{"formula": "substitutional Mn on the Al sublattice at the Al₃Sc(111)/Si-terminated 3C-SiC(111) coincidence interface", "case": "Γ = 1/1.16 atoms/nm², 4:13 interface supercell, twisted by 13.9°, SiC lattice strained 4.1% and 4.1%", "xc": "GGA-PBEsol", "remark": "the same calculation in r2SCAN missed its lab check; an idealized interface, with no sites tried inside the SiC; the conductor would break within itself first; includes a transfer of charge that parted faces wouldn't have", "Rice-Wang change in the work of separation per solute atom (negative if embrittling) (solute on the SiC fracture surface) [eV]": 1.08}
{"formula": "W at the Cu(111)/TiN(111) coincidence interface with Ti-terminated TiN", "case": "Γ = 1/0.66 atoms/nm², 4:3 interface supercell, twisted by 30°, TiN lattice strained -2.4% and -2.4%", "xc": "RPBE", "remark": "the same calculation in r2SCAN missed its lab check; an idealized interface, with no sites tried inside the TiN; the conductor would break within itself first", "Rice-Wang change in the work of separation per solute atom (negative if embrittling) (solute on the TiN fracture surface) [eV]": 1.52}
{"formula": "Mn substituting for Ir at the IrAl(110)/Ta-terminated WC-type TaN(0001) coincidence interface", "case": "Γ = 1/1.14 atoms/nm², 9:16 interface supercell, twisted by 5.9°, TaN lattice strained -0.4% and -4.2%", "xc": "GGA-PBEsol", "remark": "the same calculation in r2SCAN missed its lab check; an idealized interface, with no sites tried inside the TaN; the conductor would break within itself first", "Rice-Wang change in the work of separation per solute atom (negative if embrittling) (solute on the TaN fracture surface) [eV]": 1.08}
{"formula": "silicon substituted for aluminum at the coincidence-site-lattice (CSL) interface of RuAl(110) and Ti(0001)", "case": "area per solute 1.26 nm², surface cell ratio 10:18, relative rotation 5.3°, residual Ti strain -2.2% / -4.2%", "xc": "r²SCAN", "remark": "this method missed its lab check; an idealized interface, with no sites tried inside the Ti; a lower structure may exist; a lower, rearranged form isn't counted; the conductor would break within itself first", "Rice-Wang change in the work of separation per solute atom (negative if embrittling) (solute on the Ti fracture surface) [eV]": 3.09, "change in the work of separation per area (solute on the Ti fracture surface) [J/m²]": 0.39}